## alpha-germanium, substitutional Co dopant, at the measured lattice, charge 0, spin 1/2, about C3v symmetry, nucleus: Ge with 4 Ge at 2.44 to 2.46 Å, 3.99 Å from the atom with the most spin, mean of 3 alike
r2SCAN on HSE06 geometries results
remark: may be spin-contaminated; the isotropic part lacks core polarization
isotropic ⁷³Ge hyperfine coupling a: -8.08 MHz
axial ⁷³Ge hyperfine coupling b (A∥ = a + 2b): 0.07 MHz